DFT results

We ran r2SCAN meta-GGA on GaRh₃La₂Si₄ [P4̄m2] and found that its electrons per atom (filled shells, Ga 4s) is 1.0, its band centre from the Fermi level (filled shells, Ga 4s) is -7.52 eV, its electrons per atom (filled shells, Ga 4p) is 2.2, its band centre from the Fermi level (filled shells, Ga 4p) is -4.27 eV, its electrons per atom (filled shells, Si 3p) is 2.7 and its band centre from the Fermi level (filled shells, Si 3p) is -3.40 eV. We ran r2SCAN meta-GGA on full-Heusler InHfRh₂ and found that its electrons per atom (filled shells, Rh 4d) is 8.4, its band centre from the Fermi level (filled shells, Rh 4d) is -3.07 eV, its electrons per atom (filled shells, Hf 5d) is 2.8, its band centre from the Fermi level (filled shells, Hf 5d) is -3.34 eV, its electrons per atom (filled shells, In 5s) is 1.1 and its band centre from the Fermi level (filled shells, In 5s) is -7.04 eV.